DFT results

- Hf5VAg4 (Cmmm, orthorhombic): GGA-PBEsol density of states within about 0.4 eV of the Fermi level 0.912 states/eV per atom, spin polarisation near the Fermi level -4.28 %, largest spin moment on one atom 0.715 μB
- La2Rh2Zn, (001) surface slab, film thickness ~12 Å, plane indexed on the ordered lattice, Cu replacing the outermost Rh atoms: GGA-PBEsol density of states within about 0.2 eV of the Fermi level 0.754 states/eV per atom
- Sr5Pb3F (Fmmm, orthorhombic), phosphorus on the fluorine site, site fraction 1/4: r2SCAN meta-GGA (remark: doubtful: a label or description may not fit the structure that was computed) substitution energy 5.30 eV
- Cu8In3Sn (Cm, monoclinic), neutral indium vacancy (next to 12 Cu, 1 In and 3 Sn), relative to the pure elements, supercell of 36 atoms: GGA-PBEsol defect formation energy 0.55 eV